Calculated properties

formula	symmetry	theory	remark	result
fcc Au(111)/cubic GaP(111)B interface	-	r²SCAN+rVV10	this method failed a lab check: work of separation	work of separation 1.69 J/m²
ZrSi2-type HfGe2(001)/tetragonal ZnF2(100) interface	-	r²SCAN+rVV10	-	shortest distance across 1.98 Å; interface dipole -0.615 eV
rutile IrO2(110)/monoclinic As2Te3(001) interface	-	r²SCAN+rVV10	-	shortest distance across 1.78 Å; interface dipole 1.84 eV
cubic SrO(100) on top of tetragonal AgTcO4(001)	-	r²SCAN+rVV10 with HSE06 band edges	-	valence offset (film less substrate) 0.765 eV; conduction offset (film less substrate) 3.02 eV
hexagonal ZnO(10-10) on top of hexagonal BeO(0001)A	-	r²SCAN+rVV10 with HSE06 band edges	-	valence offset (film less substrate) 0.932 eV; conduction offset (film less substrate) -6.14 eV
Ti2ReCo intermetallic	Fm-3m, cubic	r²SCAN	-	formation energy -0.45 eV per atom
cubic SrTe(100)/rhombohedral RbLaO2(10-14) interface	-	r²SCAN+rVV10	-	work of separation 0.474 J/m²; shortest distance across 2.39 Å; interface dipole 1.28 eV
bcc V(100)/4H SiC(10-10) interface	-	r²SCAN+rVV10	-	shortest distance across 2.07 Å; interface dipole -0.890 eV